Simulation summary

| Crystal | Space group | System | Functional | Remark | Result |
|---|---|---|---|---|---|
| alpha-SnO | P4/nmm | Nb_Sn | r²SCAN+rVV10 | the spin is unsure | unpaired electrons (charge +2) 1; local moment on the Nb atom (charge +2, in its PAW sphere) 0.53 μB |
| SiO₂ (amorphous, surface OH: 4.1 nm⁻²) | - | band of the symmetric Si-C stretch of CH3 bonded to Si (mixed with the motion of the slab's own bonds; one mode per cell) at the reacting site after the step O-H* + SiMe3(NMe2) → O-SiMe2(NMe2)* + CH4, 1.5 nm² supercell | r²SCAN+rVV10 | such values missed their lab check in r2SCAN+rVV10; one small patch, and a learned potential made the glass; noisy force constants; the product may have lower forms; less sure, as it couples to atoms that were held | harmonic wavenumber 728 cm-1 |
| isolated neutral Ti–Se diatomic system | - | lowest electronic state found, unrestricted calculation | scalar-relativistic ωB97M-V | unlike r2SCAN's | net number of unpaired spins (1.1 Å apart) 2; net number of unpaired spins (1.3 Å apart) 2; net number of unpaired spins (1.4 Å apart) 0.00; net number of unpaired spins (1.5 Å apart) 0.00; net number of unpaired spins (1.6 Å apart) 0.00 |
| polar Pca2₁ Hf₀.₅Zr₀.₅O₂ containing Ga on 6.25% of cation sites together with compensating O-site vacancies on 1.56% of O sites | - | film orientation (001), -1% biaxial strain, Hf₁₅Zr₁₅Ga₂O₆₃ simulation cell, one quasi-random structure | LDA | not checked against measurements | lattice constant a 5.133 Å; lattice constant b 4.936 Å; lattice constant c 5.046 Å |